Simulation summary

Cs2CuTaSe4 (#13) was studied in r2SCAN+rVV10, where its volumetric mass density equals 5.22 g/cm^3, its energy above the convex hull of competing phases equals -12 meV/atom and its cohesive energy per atom equals 4.26 eV/atom.

YIrSi (P213) was studied in r²SCAN, where its volumetric mass density equals 8.55 g/cm^3, its energy above the convex hull of competing phases equals 63 meV/atom, its cohesive energy per atom equals 6.38 eV/atom and its N(EF) equals 0.24 per eV per atom.

Within r²SCAN, Ta2RuAu (#139) is found to have a volumetric mass density of 16.83 g/cm^3, a cohesive energy per atom of 6.60 eV/atom and a N(EF) of 0.677 per eV per atom.

Within r²SCAN, Hf8In4N5 (#164) is found to have a volumetric mass density of 11.92 g/cm^3, an energy above the convex hull of competing phases of 14 meV/atom, a cohesive energy per atom of 6.21 eV/atom and a N(EF) of 0.27 per eV per atom.

Within PBEsol, RbPbCl3 (#62) is found to have a volumetric mass density of 4.07 g/cm^3 and an energy above the convex hull of competing phases of 4 meV/atom.

Within r2SCAN+rVV10, Ba4Se3 (R-3m) is found to have a volumetric mass density of 4.50 g/cm^3, an energy above the convex hull of competing phases of 38 meV/atom, a cohesive energy per atom of 4.44 eV/atom and a N(EF) of 0.40 per eV per atom.

Within r2SCAN+rVV10, Hg3IrBr9 (#147) is found to have a volumetric mass density of 6.61 g/cm^3, an energy above the convex hull of competing phases of 16 meV/atom and a cohesive energy per atom of 2.26 eV/atom.

Within r²SCAN, PtCu2Be9 (#115) is found to have a volumetric mass density of 6.22 g/cm^3, an energy above the convex hull of competing phases of 59 meV/atom, a cohesive energy per atom of 4.23 eV/atom and a N(EF) of 0.12 per eV per atom.

Within r²SCAN, Ti2FeCo3GaGe (#67) is found to have a volumetric mass density of 7.98 g/cm^3, an energy above the convex hull of competing phases of 45 meV/atom, a cohesive energy per atom of 4.81 eV/atom and a N(EF) of 0.26 per eV per atom.

Within r2SCAN+rVV10, Ta6C2NCl6 (#12) is found to have a volumetric mass density of 9.54 g/cm^3, an energy above the convex hull of competing phases of 217 meV/atom, a cohesive energy per atom of 6.30 eV/atom and a N(EF) of 0.24 per eV per atom.

Within r2SCAN+rVV10, Ba4Zn5As4O3 (#119) is found to have a volumetric mass density of 6.11 g/cm^3, an energy above the convex hull of competing phases of 30 meV/atom and a cohesive energy per atom of 3.83 eV/atom.

Sc2WMo4 (#139) was studied in r²SCAN, where its volumetric mass density equals 8.76 g/cm^3, its energy above the convex hull of competing phases equals 32 meV/atom, its cohesive energy per atom equals 5.47 eV/atom and its N(EF) equals 0.51 per eV per atom.

Within r²SCAN, Li2Mo3Se4 (#148) is found to have a volumetric mass density of 6.03 g/cm^3, an energy above the convex hull of competing phases of 16 meV/atom and a cohesive energy per atom of 4.23 eV/atom.

Within r²SCAN, NaLi4CuAs2 (#186) is found to have a volumetric mass density of 3.46 g/cm^3 and a cohesive energy per atom of 2.75 eV/atom.

Within r²SCAN, Pb12O17 (#10) is found to have a volumetric mass density of 8.92 g/cm^3, an energy above the convex hull of competing phases of 11 meV/atom and a cohesive energy per atom of 3.95 eV/atom.

Within r²SCAN, Sn3Ta5O15 (#100) is found to have a volumetric mass density of 7.85 g/cm^3, an energy above the convex hull of competing phases of 126 meV/atom, a cohesive energy per atom of 6.57 eV/atom and a N(EF) of 0.22 per eV per atom.

Within LDA, ordered NiGe0.5Si0.5 (#31) is found to have a volumetric mass density of 7.47 g/cm^3, an energy above the convex hull of competing phases of 6 meV/atom and a N(EF) of 0.26 per eV per atom.

CrZr31O15N33 (#1) was studied in r²SCAN, where its volumetric mass density equals 5.72 g/cm^3.

HfTiN2I2 (#13) was studied in rev-vdW-DF2, where its volumetric mass density equals 6.28 g/cm^3 and its energy above the convex hull of competing phases equals 33 meV/atom.

YIr3B (#8) was studied in PBEsol, where its volumetric mass density equals 15.09 g/cm^3, its energy above the convex hull of competing phases equals 27 meV/atom and its N(EF) equals 0.49 per eV per atom.

SbS2 (#164) was studied in r2SCAN+rVV10, where its volumetric mass density equals 4.38 g/cm^3, its energy above the convex hull of competing phases equals 117 meV/atom, its cohesive energy per atom equals 3.13 eV/atom and its N(EF) equals 0.54 per eV per atom.

Within r²SCAN, Ba2Gd3Bi3TeO13 (#12) is found to have a volumetric mass density of 5.75 g/cm^3, an energy above the convex hull of competing phases of 93 meV/atom and a cohesive energy per atom of 5.22 eV/atom.

Within r²SCAN, ScH2Br (#166) is found to have a volumetric mass density of 3.87 g/cm^3, an energy above the convex hull of competing phases of -3 meV/atom and a cohesive energy per atom of 3.57 eV/atom.

LiBeSb (#186) was studied in r2SCAN+rVV10, where its volumetric mass density equals 4.54 g/cm^3, its energy above the convex hull of competing phases equals 14 meV/atom and its cohesive energy per atom equals 3.09 eV/atom.

Within r²SCAN, Co5Ga (#12) is found to have a volumetric mass density of 8.93 g/cm^3, an energy above the convex hull of competing phases of 41 meV/atom, a cohesive energy per atom of 4.43 eV/atom and a N(EF) of 0.71 per eV per atom.

Tl2BaTe2 (#166) was studied in optB86b-vdW, where its volumetric mass density equals 6.93 g/cm^3 and its energy above the convex hull of competing phases equals 19 meV/atom.

Within r²SCAN, Ba3LaAl8 (#51) is found to have a volumetric mass density of 4.02 g/cm^3, a cohesive energy per atom of 3.55 eV/atom and a N(EF) of 0.198 per eV per atom.

Within r²SCAN, Co2FeGa (Fm-3m) is found to have a volumetric mass density of 8.86 g/cm^3, a cohesive energy per atom of 4.49 eV/atom and a N(EF) of 0.342 per eV per atom.

MgPd8Sb2 (#71) was studied in r²SCAN, where its volumetric mass density equals 10.19 g/cm^3, its energy above the convex hull of competing phases equals 8 meV/atom, its cohesive energy per atom equals 4.06 eV/atom and its N(EF) equals 0.29 per eV per atom.

Within r²SCAN, CsPd6Te2 (P4/mmm) is found to have a volumetric mass density of 8.37 g/cm^3, an energy above the convex hull of competing phases of 62 meV/atom, a cohesive energy per atom of 3.67 eV/atom and a N(EF) of 0.78 per eV per atom.

Within r2SCAN+rVV10, AlTe (P21/c) is found to have a volumetric mass density of 3.88 g/cm^3, an energy above the convex hull of competing phases of 75 meV/atom and a cohesive energy per atom of 3.48 eV/atom.

Sr2ZrGe4O12 (#125) was studied in r²SCAN, where its volumetric mass density equals 4.73 g/cm^3, its energy above the convex hull of competing phases equals 59 meV/atom and its cohesive energy per atom equals 5.54 eV/atom.